DFT results

When TaHfW2N4 [Cm] is calculated with PET-MAD-S 1.6 (machine-learned potential), the bulk modulus is 293 GPa. When LiCrTiO4 (lithium chromium titanium oxide) [Imma] is calculated with MACE-MPA-0 (machine-learned potential), the bulk modulus is 109 GPa. When MnFeCoNi [P2/m] is calculated with MEAM (force field), the bulk modulus is 183 GPa. When PdCoNi2 [P4/mmm] is calculated with PET-OMat-S (machine-learned potential), the bulk modulus is 189 GPa. When α-W2C [P-3m1] is calculated with DFT-PBEsol, the bulk modulus is 335 GPa. We ran rigid-ion Morse (force field) on SnZrSr2O6 [Pmm2] (remark: doubtful) and found that its bulk modulus is 168 GPa. When Co9NbTa2 [R3m] is calculated with MACE-MPA-0 (machine-learned potential), the bulk modulus is 237 GPa. When IrCu3Al8 [C2] is calculated with MACE-MPA-0 (machine-learned potential), the bulk modulus is 123 GPa.